First-principles data

Sc2Ir2O7 (#227), vanadium dopant on an Ir site, sublattice concentration 1/8; r2SCAN meta-GGA (remark: doubtful: the cells may be in different spin or electronic states, so their differences needn't come from the stated change); energy of substitution -5.47 eV
SnGe2 (#141), As_Sn, sublattice concentration 1/10; DFT-LDA; energy of substitution 0.35 eV
TaS2, As_S in a sheet, sublattice concentration 1/24; PET-OMAD-S (machine-learned potential); energy of substitution 1.67 eV
A15 V3Ge, Sn_Ge, sublattice concentration 1/8; HSE06 hybrid DFT; energy of substitution 1.23 eV
TiMnRh2 (#123), Cu_Mn, sublattice concentration 1/8; PET-OMat-S (machine-learned potential); energy of substitution 0.13 eV
kesterite Cu2ZnGeS4 (I-4), Na substituting for Cu (site 1 of 2), 1 in 10; r²SCAN+D3(BJ); energy of substitution -1.02 eV
Nb2AuC (#166), Cu_Au, sublattice concentration 1/7; DFT (PBEsol); energy of substitution 0.85 eV
K2Pb2AsSb (#156), Bi_Sb, sublattice concentration 1/4; PET-MAD-S 1.6 (machine-learned potential); energy of substitution 0.30 eV
Ta3W4Cr (#123), Mo_Cr, sublattice concentration 1/4; DFT (PBEsol); energy of substitution -0.43 eV
CaAl2Si2 (#194), Ge_Si, sublattice concentration 1/12; r²SCAN+SOC; energy of substitution -0.30 eV
CsAgCl3 (#139), K_Cs, sublattice concentration 1/6; HSE06 hybrid DFT; energy of substitution 0.40 eV
SiBiSe3 (#148), Al_Si, sublattice concentration 1/6; SCAN+rVV10 (remark: doubtful: it includes the strain energy of another functional's geometry); energy of substitution -0.13 eV